Calculated properties

With r2SCAN+rVV10, we obtain for PdIn10S10 (space group Pbam) a n(Pd 4d) per atom summed over filled states of 9.2, a Pd 4d-band center vs. VBM (occupied states) of -3.04 eV, a n(In 5s) per atom summed over filled states of 1.1, an In 5s-band center vs. VBM (occupied states) of -4.77 eV, a n(In 5p) per atom summed over filled states of 1.5 and a n(S 3p) per atom summed over filled states of 4.6. With r²SCAN, we obtain for Ca2CuIn6Sn2 (space group P4/mmm) a n(Cu 3d) per atom summed over filled states of 9.7, an occupied Cu 3d band center relative to the Fermi level of -3.56 eV, a n(In 5s) per atom summed over filled states of 1.3, an occupied In 5s band center relative to the Fermi level of -5.24 eV, a n(In 5p) per atom summed over filled states of 2.1 and an occupied In 5p band center relative to the Fermi level of -3.22 eV. Calculations on ZrFeAl (space group Amm2) with r²SCAN yield a n(Zr 4d) per atom summed over filled states of 3.1, an occupied Zr 4d band center relative to the Fermi level of -1.83 eV, a n(Fe 3d) per atom summed over filled states of 6.7, an occupied Fe 3d band center relative to the Fermi level of -2.42 eV, a n(Al 3p) per atom summed over filled states of 2.5 and an occupied Al 3p band center relative to the Fermi level of -3.01 eV. With r2SCAN+rVV10, we obtain for RbCeAuTe3 (space group Cmcm) a n(Rb 4p) per atom summed over filled states of 6.0, a Rb 4p-band center vs. VBM (occupied states) of -11.21 eV, a n(Ce 5d) per atom summed over filled states of 2.3, a n(Ce 4f) per atom summed over filled states of 1.1, a Ce 4f-band center vs. VBM (occupied states) of -0.71 eV and a n(Au 5d) per atom summed over filled states of 9.7. Calculations on SrMg3GeN4 (space group Cm) with r²SCAN yield a n(Ge 4s) per atom summed over filled states of 1.0, a Ge 4s-band center vs. VBM (occupied states) of -10.29 eV, a n(Ge 4p) per atom summed over filled states of 1.3, a Ge 4p-band center vs. VBM (occupied states) of -4.13 eV, a n(N 2p) per atom summed over filled states of 4.8 and a N 2p-band center vs. VBM (occupied states) of -2.06 eV. With r²SCAN, we obtain for HfNi9Zn2 (space group P4/mmm) a n(Hf 5d) per atom summed over filled states of 3.3, an occupied Hf 5d band center relative to the Fermi level of -3.13 eV, a n(Ni 3d) per atom summed over filled states of 8.9, an occupied Ni 3d band center relative to the Fermi level of -1.89 eV, a n(Zn 3d) per atom summed over filled states of 10 and an occupied Zn 3d band center relative to the Fermi level of -7.17 eV. With r2SCAN+rVV10, we obtain for Rb3Ce2YSe6 (space group C2/m) a n(Rb 4p) per atom summed over filled states of 6.0, a Rb 4p-band center vs. VBM (occupied states) of -11.69 eV, a n(Ce 5d) per atom summed over filled states of 1.7, a n(Ce 4f) per atom summed over filled states of 1.2, a Ce 4f-band center vs. VBM (occupied states) of -0.21 eV and a n(Y 4d) per atom summed over filled states of 1.7. With r²SCAN, we obtain for Nb6CoRu5 (space group C2/m) a n(Nb 4d) per atom summed over filled states of 4.1, an occupied Nb 4d band center relative to the Fermi level of -2.98 eV, a n(Co 3d) per atom summed over filled states of 7.7, an occupied Co 3d band center relative to the Fermi level of -2.74 eV, a n(Ru 4d) per atom summed over filled states of 7.3 and an occupied Ru 4d band center relative to the Fermi level of -3.12 eV. Calculations on La2BiTe (space group R-3m) with r2SCAN+rVV10 yield a n(La 5d) per atom summed over filled states of 2.1, a n(La 4f) per atom summed over filled states of 0.2, an occupied La 4f band center relative to the Fermi level of -1.92 eV, a n(Bi 6s) per atom summed over filled states of 1.6, an occupied Bi 6s band center relative to the Fermi level of -10.90 eV and a n(Bi 6p) per atom summed over filled states of 3.7. With r2SCAN+rVV10, we obtain for Hg4Te2SeS (space group I-42m) a n(Hg 5d) per atom summed over filled states of 10, an occupied Hg 5d band center relative to the Fermi level of -6.91 eV, a n(Te 5s) per atom summed over filled states of 1.9, an occupied Te 5s band center relative to the Fermi level of -11.26 eV, a n(Te 5p) per atom summed over filled states of 4.8 and an occupied Te 5p band center relative to the Fermi level of -2.38 eV. Calculations on dithorium trisulfide (Th2S3) (space group Pnma) with r²SCAN yield a n(Th 6d) per atom summed over filled states of 2.5, a n(Th 5f) per atom summed over filled states of 0.6, an occupied Th 5f band center relative to the Fermi level of -3.01 eV, a n(S 3p) per atom summed over filled states of 4.4 and an occupied S 3p band center relative to the Fermi level of -4.68 eV. With r2SCAN+rVV10, we obtain for ordered Sn1.5Ge0.5S3 (space group P2_1/m) a n(S 3p) per atom summed over filled states of 4.5 and a S 3p-band center vs. VBM (occupied states) of -3.13 eV. Calculations on C26H32N2O8 (space group P-1) with r2SCAN+rVV10 yield a n(N 2p) per atom summed over filled states of 3.5 and a N 2p-band center vs. VBM (occupied states) of -4.36 eV. With r²SCAN, we obtain for Mg3Rh5P2 (space group P4/mbm) a n(Rh 4d) per atom summed over filled states of 8.5, an occupied Rh 4d band center relative to the Fermi level of -3.01 eV, a n(P 3p) per atom summed over filled states of 3.5 and an occupied P 3p band center relative to the Fermi level of -6.06 eV. Calculations on LaMgPd2Zn2 (space group P-3m1) with r²SCAN yield a n(La 5d) per atom summed over filled states of 2.3, an occupied La 5d band center relative to the Fermi level of -2.10 eV, a n(La 4f) per atom summed over filled states of 0.2, an occupied La 4f band center relative to the Fermi level of -1.70 eV, a n(Pd 4d) per atom summed over filled states of 9.5 and an occupied Pd 4d band center relative to the Fermi level of -3.26 eV. With r²SCAN, we obtain for BaPd6Ge4 (space group P-6m2) a n(Ge 4p) per atom summed over filled states of 2.8 and an occupied Ge 4p band center relative to the Fermi level of -3.85 eV. With r²SCAN, we obtain for Y3Pd8Cu (space group R3m) a n(Y 4d) per atom summed over filled states of 1.9, an occupied Y 4d band center relative to the Fermi level of -2.66 eV, a n(Pd 4d) per atom summed over filled states of 9.3, an occupied Pd 4d band center relative to the Fermi level of -3.00 eV, a n(Cu 3d) per atom summed over filled states of 9.8 and an occupied Cu 3d band center relative to the Fermi level of -2.16 eV. With r2SCAN+rVV10, we obtain for BaAg2SiTe2Se2 (space group C2) a n(Ag 4d) per atom summed over filled states of 9.9, an Ag 4d-band center vs. VBM (occupied states) of -4.67 eV, a n(Ba 5p) per atom summed over filled states of 6.0, a Ba 5p-band center vs. VBM (occupied states) of -14.21 eV, a n(Si 3p) per atom summed over filled states of 2.4 and a n(Te 5s) per atom summed over filled states of 1.8. With r²SCAN, we obtain for Au4Zn2In (space group R-3m) a n(Au 5d) per atom summed over filled states of 9.7, an occupied Au 5d band center relative to the Fermi level of -4.79 eV, a n(Zn 3d) per atom summed over filled states of 10, an occupied Zn 3d band center relative to the Fermi level of -7.80 eV, a n(In 5s) per atom summed over filled states of 1.4 and an occupied In 5s band center relative to the Fermi level of -6.04 eV. With r2SCAN+rVV10, we obtain for Cs2Np2ZrSe6 (space group C2/m) a n(Cs 5p) per atom summed over filled states of 6.0, a Cs 5p-band center vs. VBM (occupied states) of -9.57 eV, a n(Np 6d) per atom summed over filled states of 2.0, a n(Np 5f) per atom summed over filled states of 4.2, a Np 5f-band center vs. VBM (occupied states) of -0.87 eV and a n(Zr 4d) per atom summed over filled states of 2.6. Calculations on Cu2Zn3 (space group Fdd2) with r²SCAN yield a n(Cu 3d) per atom summed over filled states of 9.8, an occupied Cu 3d band center relative to the Fermi level of -3.71 eV, a n(Zn 3d) per atom summed over filled states of 10 and an occupied Zn 3d band center relative to the Fermi level of -8.13 eV. With r²SCAN, we obtain for LaVSn3 (space group P63/mmc) a n(Sn 5s) per atom summed over filled states of 1.4, an occupied Sn 5s band center relative to the Fermi level of -7.59 eV, a n(Sn 5p) per atom summed over filled states of 2.7 and an occupied Sn 5p band center relative to the Fermi level of -2.74 eV. Calculations on Ce2NiIr (space group P2_1/m) with r²SCAN yield a n(Ce 5d) per atom summed over filled states of 2.5, an occupied Ce 5d band center relative to the Fermi level of -2.47 eV, a n(Ce 4f) per atom summed over filled states of 1.0, an occupied Ce 4f band center relative to the Fermi level of -1.00 eV, a n(Ni 3d) per atom summed over filled states of 8.8 and an occupied Ni 3d band center relative to the Fermi level of -2.06 eV. Calculations on C15H10N2S (space group P-1) with r2SCAN+rVV10 yield a n(S 3p) per atom summed over filled states of 3.8 and a S 3p-band center vs. VBM (occupied states) of -4.23 eV. Calculations on LaPd2SbAs (space group P4/nmm) with r²SCAN yield a n(As 4p) per atom summed over filled states of 3.5 and an occupied As 4p band center relative to the Fermi level of -3.84 eV. Calculations on Y2Co4Ge3P (space group P4mm) with r²SCAN yield a n(Y 4d) per atom summed over filled states of 2.2, an occupied Y 4d band center relative to the Fermi level of -3.03 eV, a n(Co 3d) per atom summed over filled states of 8.0, an occupied Co 3d band center relative to the Fermi level of -1.96 eV, a n(Ge 4s) per atom summed over filled states of 1.4 and an occupied Ge 4s band center relative to the Fermi level of -9.53 eV. With r2SCAN+U, we obtain for Tl2NpBr2Cl4 (space group C2/m) a n(Br 4p) per atom summed over filled states of 5.3, a Br 4p-band center vs. VBM (occupied states) of -1.21 eV, a n(Cl 3p) per atom summed over filled states of 5.3 and a Cl 3p-band center vs. VBM (occupied states) of -1.90 eV. Calculations on Li2VBr2Cl2 (space group Cmmm) with r2SCAN+U yield a n(V 3d) per atom summed over filled states of 3.7, a V 3d-band center vs. VBM (occupied states) of -0.77 eV, a n(Br 4p) per atom summed over filled states of 5.5, a Br 4p-band center vs. VBM (occupied states) of -3.10 eV, a n(Cl 3p) per atom summed over filled states of 5.7 and a Cl 3p-band center vs. VBM (occupied states) of -3.64 eV. Calculations on TiTa6Sn (space group Amm2) with r²SCAN yield a n(Sn 5p) per atom summed over filled states of 3.0 and an occupied Sn 5p band center relative to the Fermi level of -3.56 eV. With r2SCAN+U+rVV10, we obtain for AgFe2I6Cl2 (space group P-3) a n(Ag 4d) per atom summed over filled states of 9.8, an occupied Ag 4d band center relative to the Fermi level of -3.60 eV, a n(Fe 3d) per atom summed over filled states of 6.0, an occupied Fe 3d band center relative to the Fermi level of -5.79 eV, a n(I 5p) per atom summed over filled states of 5.3 and an occupied I 5p band center relative to the Fermi level of -1.83 eV. Calculations on ErPdAs (space group Pnma) with r²SCAN yield a n(Er 5d) per atom summed over filled states of 2.1, a n(Pd 4d) per atom summed over filled states of 9.3, an occupied Pd 4d band center relative to the Fermi level of -3.61 eV, a n(As 4s) per atom summed over filled states of 1.5, an occupied As 4s band center relative to the Fermi level of -12.08 eV and a n(As 4p) per atom summed over filled states of 3.8. With r2SCAN+rVV10, we obtain for La2SiAs (space group Cmcm) a n(La 5d) per atom summed over filled states of 2.1, a n(La 4f) per atom summed over filled states of 0.1, an occupied La 4f band center relative to the Fermi level of -1.92 eV, a n(Si 3p) per atom summed over filled states of 2.8, an occupied Si 3p band center relative to the Fermi level of -2.51 eV and a n(As 4s) per atom summed over filled states of 1.5.